Simulation summary

compound & case & theory & remark & work function φ [eV] \\
\hline
NiSi2 & (113) surface, fluorite structure, unreconstructed, terrace ending in a whole Si-Ni-Si layer, vicinal to (111), third lowest-energy edge termination in PBEsol at midway chemical potentials, whose least coordinated atom is Ni with 4 neighbours, with 1 fewer Si atom per period than the crystal and its terraces would have & r²SCAN+rVV10 on rescaled PBEsol geometries & not checked against measurements & 4.52 \\